Calculated properties

We ran LAK on r2SCAN geometries on an O atom (bonded to 2 In and 1 Zn at 2.00 to 2.11 Å) in amorphous In-Ga-Zn oxide (In:Ga:Zn = 2:1:1) (defect-free, quenched sample 1) (remark: such values missed their lab check; a learned potential made the glass; the sign means little, as η is near 1) and found that its ¹⁷O quadrupole coupling C_Q (eQV_zz/h) is -2.61 MHz.

When the point defect O_i in rutile SnO2 (lowest-energy configuration for each charge state) is calculated with DD-r2SCAN (remark: not checked against measurements), the ε(+/0) − E_v is 1.39 eV, the pressure coefficient of the (+1/0) transition level relative to the valence band maximum is -15 meV/GPa and the pressure coefficient of E_C − ε(+1/0) is 69 meV/GPa.

When CF4 on an a-HfO2 surface with an OH density of 6.7 nm⁻² (molecular adsorption, coverage 0.84 nm⁻²) is calculated with HSE06-D3//r2SCAN+rVV10 (remark: not checked against measurements; one small patch, and a learned potential made the glass), the adsorption energy E_ads (negative = exothermic) is -0.28 eV.

We ran DFT (r2SCAN) on interstitial H in a stack of amorphous ZrO2 sandwiched between TiN(001) electrodes (interface #1, 1.8 Å from the electrode's outermost atomic layer, 8.6×10¹³/cm²) (remark: one site in one model; the oxide holds a little charge at the Fermi level; only its sign was checked against measurements) and found that its change in n-type Schottky barrier height, ΔSBH_n (positive with rising EWF) is -0.09 eV.

When CH_Se defect in free-standing single-layer 2H-WSe2 is calculated with hybrid DFT (HSE06) (remark: depends on the cell's size; a lower bound, as the guest's own compounds aren't counted; not checked against measurements), the formation energy of the neutral defect under W-rich conditions, with C from graphite and H from H2 gas is 1.30 eV and the formation energy of the neutral defect under Se-rich conditions, with C from graphite and H from H2 gas is 2.27 eV.

We ran DFT (r2SCAN) on a Zn atom (with a share of the trapped electrons; neighbours O at 1.98, 1.99 and 2.17 Å; nearest metal In at 2.57 Å; 1.68 Å from the defect) at an O vacancy (charge 0; the missing O was bonded to 3 In and 1 Zn; nearest metals In at 1.7 Å, Zn at 1.7 Å, In at 2.3 Å, In at 2.6 Å and Ga at 3.6 Å) in amorphous InGaZnO4 (a-InGaZnO4) (remark: such values missed their lab check; a learned potential made the glass) and found that its ⁶⁷Zn C_Q is 23.2 MHz and its electric field gradient asymmetry parameter is 0.15.

When Pca2₁ Hf0.5Zr0.5O2 with 6.25% Sb on cation sites, compensated by vacancies on 1.56% of O sites (stress-free, one Hf15Zr15Sb2O63 SQS, most favourable unconstrained ferroelectric reversal path identified in a cell of 32 f.u.) is calculated with DFT (r2SCAN) (remark: not checked against measurements), the barrier height for polarization switching is 45.1 meV per formula unit.

We ran r2SCAN-D4//PBE0-D3(BJ) on gaseous Ta(NMe2)2 and found that its energy of the quartet relative to the doublet is 13.7 kJ/mol.

We ran harmonic transition-state theory on r2SCAN+rVV10//rev-vdW-DF2 on the reaction cyclo[C(CCH)CCHCHCH]* + O* → cyclo[C(CCH)CCCHCH]* + OH* on Ir(211) (remark: the same calculation in rev-vdW-DF2 missed its lab check on barriers; the barrier may be too low, as DFT didn't follow the whole path) and found that its log10(k_f/s⁻¹) at 200 °C, per site at unit coverages is -6.4, its log10(k_f/s⁻¹) at 300 °C, per site at unit coverages is -3.1, its log10(k_f/s⁻¹) at 400 °C, per site at unit coverages is -0.7 and its 300 °C reverse rate constant per site at unit coverages, log10(k/s⁻¹) is 3.9.

We ran rev-vdW-DF2 on CO on Se's site in free-standing monolayer 2H-MoSe2 (remark: a lower bound, as the guest's own compounds aren't counted; not checked against measurements) and found that its formation energy of the neutral defect under Mo-rich conditions, with C from graphite and O from O2 gas is -0.19 eV and its formation energy of the neutral defect under Se-rich conditions, with C from graphite and O from O2 gas is 0.74 eV.

When one H2 molecule in non-crystalline MgSiO3 (energetically preferred site in one glass model, centered 2.43 Å from the nearest atom of the unperturbed network, closest approach H–O at 2.19 Å, guest at rest) is calculated with r2SCAN+rVV10 (remark: a learned potential made the glass), the Bader charge q_mol of the molecule is -0.02 e, the intramolecular bond length is 0.755 angstrom, the maximum atomic displacement of the glass is 0.09 angstrom and the glass strain energy is 0.03 eV.

We ran r2SCAN ΔSCF on r2SCAN+rVV10 geometries on a C atom (in C9H17N2O3Zr; bonded to H, 2 C and Zr; C-C 1.39 to 1.41 Å, C-Zr 2.55 Å) of the adsorbed product of the step O-Zr(C5H5)(NMe2)2* + O3 → O-Zr(NMe2)2(C5H5O3)* (earlier: ZrCp(NMe2)3 binds at O-H and loses NMe2 as HNMe2) on OH-terminated m-ZrO2(-111) (4.5 bridging OH nm⁻²) (adsorbed at a surface density of 0.75 × 10¹⁴ per cm²) (remark: its lab check passed, but had no case like this; the product may have lower forms) and found that its E_B(C 1s) (adsorbate-free surface E_vac = 0, calibrated to one experimental line) is 289.67 eV.

We ran hybrid DFT (HSE06) on oxygen interstitial near the heterointerface of an amorphous Al2O3 film on amorphous InGaZnO4 (z = 1.5 Å into a-InGaZnO4 (z = 0 at interface 1), nearest bonded atoms 1 O at q = +2, 1 Al and 1 Ga at q = -2) (remark: one site in one model; the glass itself may hold the carrier; includes a wider rearrangement of the stack; not converged with the cell's size; this method missed its lab check) and found that its (+2/+1) charge transition level above the VBM of amorphous InGaZnO4 is 0.83 eV, its E_CBM(a-InGaZnO4) − ε(+2/+1) is 1.80 eV, its (+2/+1) charge transition level above the VBM of amorphous Al2O3 is 0.42 eV and its E_CBM(a-Al2O3) − ε(+2/+1) is 5.01 eV.

When the point defect Si_i in zinc-blende InP is calculated with hybrid DFT (HSE06) (remark: a lower state may be missing; a charge may not be stable; the guest may have taken a host atom's site; a further charge may be stable; this method missed its lab check), the maximum stable charge state is 4 e.

When an O atom (bonded to 3 Ga; 2.74 Å from the defect) at an O vacancy (charge 0; the missing O was bonded to 2 Ga and 1 Zn; nearest metals Ga at 1.5 Å, Ga at 1.7 Å, Zn at 2.2 Å, Ga at 3.2 Å and Ga at 3.3 Å) in amorphous gallium-zinc oxide (2:1 Ga:Zn) is calculated with LAK on r2SCAN geometries (remark: such values missed their lab check; a learned potential made the glass), the ¹⁷O quadrupole coupling C_Q (eQV_zz/h) is 5.10 MHz.

We ran RPBE//r2SCAN+rVV10 on the ligand transfer O* + BF3 → O-BF2* + F*, which hands F to a top In atom (originally bonded to 5 O) on bare bixbyite In2O3(111) (1.78 nm² cell) (remark: not checked against measurements; the ligand ends on another atom) and found that its reaction energy relative to the separated reactants is -0.89 eV.

When a neutral B atom interacting with a neutral Co atom in vacuum (lowest electronic state located, positive if the negative end points away from Co) is calculated with scalar-relativistic r2SCAN, the dipole moment with the atoms 0.8 Å apart is 0.60 D, the dipole moment with the atoms 0.9 Å apart is 1.80 D, the dipole moment with the atoms 1 Å apart is 2.43 D, the dipole moment with the atoms 1.1 Å apart is 2.79 D, the dipole moment with the atoms 1.2 Å apart is 3.06 D and the dipole moment with the atoms 1.3 Å apart is 0.94 D.

We ran HSE06 on r2SCAN geometries on an In atom (bonded to 6 O; 3.95 Å from the defect) at an O vacancy (charge 0; the missing O was bonded to 1 In and 3 Zn; nearest metals In at 1.5 Å, Zn at 1.7 Å, Zn at 2.4 Å, Zn at 2.4 Å and In at 3.4 Å) in amorphous indium-zinc oxide (1:1 In:Zn) (remark: such values missed their lab check, which had only other elements; a learned potential made the glass) and found that its quadrupole coupling constant C_Q of ¹¹⁵In is 116 MHz.

When the reaction SiMe3(NMe2) → SiMe3* + NMe2* (dissociative adsorption) on pristine amorphous Al2O3 (1.11 nm² supercell) is calculated with HSE06-D3(BJ)//r2SCAN+rVV10 (remark: one patch of a glass that a learned potential made), the calculated thin-slab band gap including surface states before the reaction is 5.36 eV, the E_HOMO (slab, vs. vacuum, before reaction) is -8.05 eV, the lowest unoccupied eigenvalue of the slab prior to the step (E_vac = 0) is -2.69 eV, the calculated HOMO–LUMO gap of the thin slab at the TS (including surface states) is 4.07 eV and the calculated band gap of the thin slab with adsorbed products (surface states included) is 3.54 eV.

We ran r2SCAN+rVV10 on the reaction AsH3(g) + H* → AsH2* + H2(g) (exchange with a surface group; the two bonds swap partners) at a surface Si atom on hydrogen-terminated Si(001)-2×1 surface (2.36 nm² surface cell) (remark: not checked against measurements) and found that its activation barrier relative to the adsorbed state is 2.04 eV, its E_TS − E(separated reactants) is 1.84 eV, its ΔE‡_rev (adsorbed products) is 2.26 eV and its overall barrier height, largest energy difference between any state and a later, higher one, counting desorption is 2.04 eV.

When the O_C-O_i complex in 4H-SiC (4H, q = 0, point group C1 (approximately Cs)) is calculated with DFT (r2SCAN), the average O–Si distance over 2 neighbors for the second of the defect's two O atoms is 1.616 angstrom, the average distance between one of the two defect O atoms and 2 neighboring Si atoms is 1.616 angstrom and the total spin moment m_spin is 0 μB.

When gaseous SiOFBr (name: bromofluorooxosilicon) is calculated with ωB97X-D3(BJ), the zero-point energy correction is 0.220 eV.

When an O atom (bonded to 1 In and 2 Ga; 2.51 Å from the defect) at interstitial H (charge -1; as H on metal; nearest metals In at 1.8 Å, Ga at 2.7 Å, In at 2.9 Å, Ga at 3.3 Å and Ga at 3.7 Å) in amorphous In-Ga-Zn oxide (In:Ga:Zn = 2:2:1) is calculated with DFT (r2SCAN) (remark: not checked against measurements; a learned potential made the glass; usually not the lowest form at this charge; includes a lasting rearrangement of the glass; without the cell's charged background, about 0.2 eV higher per unit of positive charge; with the core hole its sign may differ), the O 1s binding energy shift in the initial-state approximation, relative to the O mean in the pristine film is 0.27 eV and the initial-state O 1s core-level binding energy shift relative to the same atom in the defect-free structure is -0.08 eV.

We ran r2SCAN+rVV10 on antimony cluster (n = 6) on a bare TaN(100) substrate in the distorted cubic phase (adsorbed without reacting with the surface) (remark: this method missed its lab check; the slab's magnetism may be an artefact; a soft, vacancy-free slab, unlike the real crystal) and found that its energy of the heaped or upright form less the flat-lying form is 1.00 eV.

When the point defect Gd_In in cubic InAs (space group F-43m) is calculated with hybrid DFT (HSE06) (remark: this method missed its lab check), the only thermodynamically stable charge state is 0.00 e.

We ran PBEsol ΔSCF on r2SCAN+rVV10 geometries on a Ga atom (in a molecule with no bond to the surface; bonded to 3 C) of intact adsorbed GaEt3 on amorphous SiO2 with 4.1 Si-CH3 per nm² (coverage 0.69 per nm²) (remark: not checked against measurements; one small patch, and a learned potential made the glass) and found that its core-level Ga 2p3/2 binding-energy shift (relative to Ga bonded to 3 C in gaseous GaEt3) is -1.55 eV.

When the reaction CCHCHCHC(C)CHC* → CCHC(C)CHCHCC* + H* on Ru(0001) precovered with 3.9 O per nm² (1.02 nm² cell) is calculated with harmonic transition-state theory on rev-vdW-DF2 (remark: this method missed its lab check on clean surfaces' barriers), the decadic logarithm of the forward rate coefficient in s⁻¹ at 200 °C is -2.5, the decadic logarithm of the forward rate coefficient in s⁻¹ at 300 °C is 0.3 and the decadic logarithm of the forward rate coefficient in s⁻¹ at 400 °C is 2.3.

When an O atom (bonded to 3 In and 1 Zn; 3.80 Å from the defect) at interstitial H (charge -1; as H on metal; nearest metals In at 1.8 Å, In at 2.1 Å, In at 2.7 Å, Zn at 3.1 Å and Zn at 3.4 Å) in amorphous indium-zinc oxide (2:1 In:Zn) is calculated with DFT (r2SCAN) (remark: not checked against measurements; a learned potential made the glass; usually not the lowest form at this charge; without the cell's charged background, about 0.2 eV higher per unit of positive charge; with the core hole its sign may differ), the O 1s binding energy shift in the initial-state approximation, relative to the O mean in the pristine film is -0.07 eV and the initial-state O 1s core-level binding energy shift relative to the same atom in the defect-free structure is -0.07 eV.

When the point defect Li_i in cubic GaAs (1E20 defects/cc, defect charge +1, free-carrier scattering off) is calculated with HSE06 (partly with r2SCAN force constants) + T-matrix and Boltzmann transport (remark: the same calculation in r2SCAN missed its lab check on dopants that give free carriers; the defect's scattering is probably a little low), the mean phonon-defect scattering rate τ⁻¹ at 0.5 THz from the force-constant perturbation V_K alone is 0.0018 ns⁻¹, the mean phonon-defect scattering rate τ⁻¹ at 1 THz from the force-constant perturbation V_K alone is 0.046 ns⁻¹, the mean phonon-defect scattering rate τ⁻¹ at 1.5 THz from the force-constant perturbation V_K alone is 0.46 ns⁻¹, the mean phonon-defect scattering rate τ⁻¹ at 2 THz from the force-constant perturbation V_K alone is 6.0 ns⁻¹, the mean phonon-defect scattering rate τ⁻¹ at 3 THz from the force-constant perturbation V_K alone is 30 ns⁻¹ and the mean phonon-defect scattering rate τ⁻¹ at 4 THz from the force-constant perturbation V_K alone is 4.4 ns⁻¹.

When SiClF2(a) → SiF2(a) + Cl(a) on the Si-terminated (10-12) face of TaSi2 is calculated with harmonic transition-state theory on rev-vdW-DF2 (remark: this method missed its lab check on barriers), the decadic logarithm of the forward rate coefficient in s⁻¹ at 200 °C is 10.1, the decadic logarithm of the forward rate coefficient in s⁻¹ at 300 °C is 10.5, the decadic logarithm of the forward rate coefficient in s⁻¹ at 400 °C is 10.8 and the 300 °C reverse rate constant per site at unit coverages, log10(k/s⁻¹) is 9.2.

When the point defect Ca_i in diamond-cubic Ge (at the global minimum of its migration energy profile) is calculated with hybrid DFT (HSE06) (remark: the same calculation in r2SCAN missed its lab check), the principal value of the isotropic elastic dipole tensor, P, for q = +2 and E_F = E_VBM (positive = expansive) is 13.3 eV.

We ran ωB97M-V//ωB97X-D3(BJ) on the Cu(NH2)⁻ + Cl dissociation channel of isolated CuCl(NH2)⁻ (remark: not checked against measurements; the double hybrid and the other functionals disagree) and found that its D(0 K) is 5.57 eV.